{"formula": "BiSn₂Cd₂As₃", "sg": "C2", "xc": "DFT (PBEsol)", "average Bi-site bond length (4 nearest neighbors) [Å]": 2.868}
{"formula": "Bi₃Sn₂Ag", "sg": "Cc", "xc": "DFT (PBEsol)", "average Bi-site bond length (4 nearest neighbors) [Å]": 2.884}
{"formula": "Ga3AlBi3As", "sg": "Pm", "xc": "DFT (r2SCAN)", "average Bi-site bond length (4 nearest neighbors) [Å]": 2.724}
{"formula": "In2GaP2Bi", "sg": "Cm", "xc": "DFT (r2SCAN)", "average Bi-site bond length (4 nearest neighbors) [Å]": 2.820}
{"formula": "Bi₂ZrSrO₈", "sg": "C2/m", "xc": "DFT (r2SCAN)", "average Bi-site bond length (4 nearest neighbors) [Å]": 2.103}